{"formula": "La2Po2O7", "sg": "Fd-3m", "xc": "r2SCAN+rVV10", "magnetic moment per atom [μB per atom]": 0.00}
{"formula": "Ag2CrO4", "sg": "Pnma", "xc": "r2SCAN", "magnetic moment per atom [μB per atom]": 0.00}